Calculated properties

InCo5Mg2B2 (space group P4/mbm) was studied in r2SCAN, where its magnetic moment equals 0.00 μB/atom. Within r2SCAN, Ir3MgCa3 (space group Cmcm) is found to have a magnetic moment of 0.00 μB/atom. Within r2SCAN+U, ZrFeBa2O6 (space group Fm-3m) is found to have a magnetic moment of 0.00 μB/atom. Co3Hg2CeF12 (space group C2/m) was studied in r2SCAN+U, where its magnetic moment equals 0.17 μB/atom. Within r2SCAN+U, VMgSiO5 (space group Cc) is found to have a magnetic moment of 0.12 μB/atom. Np2KCsO7 (space group P4/mmm) was studied in r2SCAN, where its magnetic moment equals 0.00 μB/atom. Within r2SCAN+rVV10, V3Te4 (space group P63/m) is found to have a magnetic moment of 0.00 μB/atom. NpNa3Cl6 (space group R-3) was studied in r2SCAN+U, where its magnetic moment equals 0.40 μB/atom.